First-principles data

Mn2PdTe6 in P-31m | r2SCAN+rVV10 | field gradient Vzz (Mn): 1.00 ×10²¹ V/m² | field gradient's asymmetry (Mn): 0.00 | quadrupole coupling size (Mn): 7.94 MHz | highest NQR line (Mn): 2.38 MHz | field gradient Vzz (Pd): 0.79 ×10²¹ V/m² | field gradient's asymmetry (Pd): 0.00
Ag5 Ba2 Ga3 in P-4m2 | r2SCAN | shear modulus: 18.0 GPa | Young's modulus: 48.7 GPa | Poisson ratio: 0.35 | density: 7.18 g/cm³ | hydrostatic bulk modulus: 53.9 GPa | universal anisotropy index: 0.56